First-principles data

Formula	Symmetry	System	Method	Result
Cu<sub>2</sub>HfP<sub>2</sub>	P-3m1, no. 164	biaxially strained by -1.5% in the (0001) plane, cell otherwise fixed	r2SCAN	mean nearest-neighbour distance 2.344 Å; minimum distance from P to its nearest neighbors 2.272 Å; longest P–X distance (X = first-shell neighbor) 2.632 Å
Mn<sub>3</sub>Ru<sub>4</sub>Zn	R-3m, no. 166	same cell size and shape as Ta<sub>3</sub>Ru<sub>4</sub>Zn	PBEsol	mean nearest-neighbour distance 2.644 Å; average first-shell bond length around the Mn site 2.814 Å